rev-vdW-DF2 predicts that TiF4 adsorbed on Al-terminated γ-TiAl(110) precovered with 8.8 CH3 per nm² (A = 1.37 nm²) (remark: this method missed its lab check on clean surfaces; the surface itself rearranges; the layer rearranges into a higher form than its reference, and a lower one may exist; the layer has a lower arrangement that the search missed; the search may have missed a lower arrangement of the layer; may include a further rebuilding of the surface; the layer is metastable) has an adsorption energy (negative if bound) of -1.87 eV and a change in adsorption energy from the clean surface (positive if weaker) of 0.63 eV.

r2SCAN+rVV10 gives the band of the twist of SiH2 bonded to N and O (one mode per cell) at the reacting site after the step O-SiMe3* + SiH2(NEt2)2 → O-SiH2(NEt2)* + SiMe3(NEt2) (earlier: SiMe3(NMe2) binds at O-H and loses NMe2 as HNMe2) on hydroxylated α-cristobalite SiO2(101) (single silanols, 4.9 OH/nm²) (simulation cell of 1.6 nm²) (remark: the product may have lower forms) a share of the named motion in the band of 75 %.

DFT (LDA) gives antipolar orthorhombic (Pbca) ZrO2 with Ca on 3.12% of the cation sites and W on 3.12% of the cation sites (stress-free, one quasi-random Zr30CaWO64 cell) (remark: not checked against measurements) an energy relative to the polar Pca21 phase of -14.8 meV per formula unit.

DFT (PBEsol) gives diffusion of the O interstitial or interstitialcy along the (11-22) twin boundary in WC-type TaN (remark: not checked against measurements) a segregation energy from the same defect in bulk TaN (negative if bound) of -3.89 eV.

DD-PBE0 on HSE06 geometries predicts that Al on the Ga site next to Mn on the Ga site in hexagonal gallium mononitride (charge -1, spin 5/2, about C1 symmetry, nucleus: Mn with 4 N at 2.07 to 2.08 Å, part of the defect and with the most spin) has a net spin on the atom (in its Voronoi cell) of 4.525 electrons.

harmonic transition-state theory on RPBE//rev-vdW-DF2 predicts that Si2H6* dissociation to 2 SiH3* on NiSi(111) (mixed Ni/Si termination) with a PF3 coverage of 2.6 nm⁻² (A = 1.16 nm²) (remark: the surface itself rearranges; the layer rearranges into a higher form than its reference, and a lower one may exist; any barrier to entering the layer is left out) has a log10 of the reaction probability per collision from the gas (300 °C, if the layer doesn't block it) of -17.6.

DFT (r2SCAN) gives Pd diffusion by exchange with a vacancy in vanadium(III) nitride (P-6m2, no. 187) (V-site substitutional–vacancy pair, vacancy also on the V site) (remark: not checked against measurements; a structure wasn't relaxed in its final electronic state) a solute-vacancy binding energy (positive if they attract) of 0.81 eV.

DFT (r2SCAN) gives AlAs (F-43m) with Mg on 6.25% of the Al sites (1.4×10²¹ cm⁻³) (periodic array of neutral dopants, at the undoped r2SCAN lattice, no spin-orbit coupling) (remark: not checked against measurements) a number of free holes per dopant of 1.

r2SCAN on HSE06 geometries predicts that Ti on the Al site next to a H interstitial in wurtzite aluminium nitride (P63mc, no. 186) (charge -2, spin 1, about Cs symmetry, nucleus: Al with 4 N at 1.84 to 1.93 Å, 3.04 Å from the atom with the most spin, mean of 2 alike) (remark: the isotropic part lacks core polarization) has an isotropic ²⁷Al hyperfine coupling a of -0.94 MHz and an axial ²⁷Al hyperfine coupling b (A∥ = a + 2b) of 1.13 MHz.

HSE06-D3(BJ)//r2SCAN+rVV10 gives the etch step (*C)2(*CH)CH + NF2(g) → (*C)2(*CH)C• + NHF2(g) (NF2• taking H) on diamond(100)-(2×1):H, one H per dimer carbon atom (in-plane cell area of 1.01 nm²) (remark: not checked against measurements; the product is barely a minimum) a reaction energy (from the separated reactants to the adsorbed products, before desorption) of 0.93 eV and a desorption energy of the gaseous product of 0.40 eV.

r2SCAN with a full core hole predicts that an O atom (neighbours Zn at 1.95 Å (which has 4 O), In at 2.09 Å (6 O), In at 2.11 Å (6 O)) in In-Zn-O in the amorphous phase (In:Zn at. ratio 2:1) (defect-free quenched configuration #2, spectral broadening 1 eV, measured ZnO peak used as the energy calibration standard) (remark: such values missed their lab check; a learned potential made the glass) has an onset of the O K-edge absorption (where the cross-section reaches 0.25 Mb) of 530.93 eV, a centroid of the O K-edge absorption (over 528 to 548 eV) of 538.60 eV, a peak energy of the O K-edge absorption (1st of 5 peaks) of 532.5 eV, a peak energy of the O K-edge absorption (2nd of 5 peaks) of 536.6 eV, a peak energy of the O K-edge absorption (3rd of 5 peaks) of 538.8 eV and a peak energy of the O K-edge absorption (4th of 5 peaks) of 541.4 eV.

harmonic transition-state theory on rev-vdW-DF2 gives Si2H6* scission to SiH3SiH2* + H* over Ni-terminated δ-phase Ni2Si (100) (lattice axes b < a < c) carrying 2.9 preadsorbed CH2CHCH2 per nm² (A = 1.05 nm²) (remark: this method missed its lab check on clean surfaces' barriers; the layer rearranges into a higher form than its reference, and a lower one may exist) a log10 of the reaction probability per collision from the gas (300 °C, if the layer doesn't block it) of 0.0.

DFT (r2SCAN) gives an In atom (bonded to 5 O at 2.07 to 2.29 Å) in a-InGaZnO (In:Ga:Zn = 3:2:1) (sample 4, generated by quenching, no defect introduced) (remark: such values missed their lab check, which had only other elements; a learned potential made the glass) a quadrupole coupling C_Q of ¹¹⁵In of 149 MHz and a field-gradient asymmetry η of 0.75.

rev-vdW-DF2 predicts that a 2-atom Cu cluster on bare Si(100), with buckled dimers (p(2×2)) (lowest form found, unreacted with the surface) (remark: the same calculation in r2SCAN+rVV10 missed its lab check; may include a change of the surface itself; an atom lies within the surface; includes the cost of raising sunken adatoms to the surface; the intact adatom is only metastable) has a binding energy per atom against isolated adatoms (positive if bound) of 0.05 eV and an energy to detach one atom as an isolated adatom of 0.10 eV.

PBEsol on HSE06 geometries predicts that Pd on the Ga site in ZB gallium monoarsenide (charge -1, spin 1, about C3v symmetry, nucleus: Ga with 4 As at 2.42 to 2.46 Å, 4.09 Å from the atom with the most spin, mean of 3 alike) (remark: the ground state is unsure; sensitive to the k-mesh; rough, as it's sensitive to the k-mesh; the isotropic part lacks core polarization) has an isotropic ⁶⁹Ga hyperfine coupling a of -10.4 MHz and an axial ⁶⁹Ga hyperfine coupling b (A∥ = a + 2b) of 0.12 MHz.

PBEsol on HSE06 geometries predicts that a P-on-In antisite defect next to a vacant In site in zinc-blende indium monophosphide (charge 0, spin 1/2, about Cs symmetry, nucleus: In with 4 P at 2.55 to 2.57 Å, 2.55 Å from the atom with the most spin) (remark: a lower, rearranged state exists; the isotropic part lacks core polarization) has an isotropic ¹¹⁵In hyperfine coupling a of -71.5 MHz and an axial ¹¹⁵In hyperfine coupling b (A∥ = a + 2b) of -1.29 MHz.

RPBE on r2SCAN geometries gives Nb migration by the vacancy mechanism in RhAl (Pm-3m) (on Rh's site, paired with a vacancy of Rh) (remark: not checked against measurements) a solute-vacancy binding energy (positive if they attract) of 0.08 eV.

rev-vdW-DF2 gives Al(CH3)2Cl* + CuCl* → Al(CH3)2Cl2* + Cu* over Al/Cu-terminated η2-CuAl(001), axes labelled so that b < c < a (remark: this method missed its lab check) an activation barrier from the separately adsorbed reactants of 0.86 eV.

RPBE//rev-vdW-DF2 gives the reaction Si2Cl6* → SiCl2SiCl3* + Cl* on Si-terminated CoSi2(111) precovered with 2.7 Me-amd per nm² (1.49 nm² cell, Me-amd: N,N'-dimethylacetamidinate) (remark: the layer has a lower arrangement that the search missed; the barrier may be too low, as DFT didn't follow the whole path) an energy of the transition state relative to the gas-phase reactant of 1.12 eV.

LAK on r2SCAN geometries gives P-4m2 InAlP2 with 6.8×10²⁰ C atoms/cm³ occupying 6.25% of the Al positions (ordered (non-random) alloy, ordered array of neutral dopants, undoped-host r2SCAN cell, site point group Cs, SOC off) (remark: not checked against measurements; another form is close in energy, and other methods may prefer it) a shift of the valence band edge on doping (aligned at the host's cores) of 0.074 eV, a spectral weight kept by the valence band edge of 77 %, a share of the valence band edge on C of 0.6 %, a spin splitting of the valence band edge (minority minus majority) of 0.028 eV, a shift of the conduction band edge on doping (aligned at the host's cores) of 0.075 eV and a spectral weight kept by the conduction band edge of 78 %.

rev-vdW-DF2 with HSE06 band edges predicts that Hf on Sr's site in Aurivillius-phase SrBi2Ta2O9 (Cmc21) (with the pure elements as reservoirs) (remark: not checked against measurements) has a formation energy with Fermi level in mid gap of -1.53 eV and a most stable charge with Fermi level in mid gap of 2 e.

optB86b-vdW gives a bilayer of H-WSeTe (Se-W-Te from the bottom) on H-WSeTe (Te-W-Se from the bottom) sliding from AbA BcB to AbA CaC stacking (sites lettered from the bottom, anions in capitals) (remark: not checked against measurements; sensitive to the choice of valence shells) an interlayer binding energy of 25.08 meV/Å², a sliding barrier of 18.94 meV per unit cell, a sliding barrier per area of 1.880 meV/Å² and a peak interlayer shear stress of 484 MPa.

hybrid DFT (HSE06) predicts that interstitial H near the interface of HfO2/SiO2 on Si(001) (model 2) (0.6 Å into the Si from interface 4, the lower (001) face of Si against SiO2, bonded to 1 O at charge +1, bonded to 1 Hf + 1 Si at charge -1) (remark: one site in one model; its depth differs with its charge; this method missed its lab check) has an effective correlation energy U (charge 0) of -1.61 eV.

r2SCAN on HSE06 geometries gives La on the Zr site next to N on the O site in zirconium(IV) silicate (I41/amd, no. 141) (charge 0, spin 1, about Cs symmetry, nucleus: N with 1 Si at 1.79 Å, 1 Zr at 2.29 Å and 1 La at 2.67 Å, part of the defect and with the most spin) (remark: the ground state is unsure; in a test radical the isotropic part was over 25% off the all-electron value) an isotropic ¹⁴N hyperfine coupling a of 45.3 MHz and an axial ¹⁴N hyperfine coupling b (A∥ = a + 2b) of -20.3 MHz.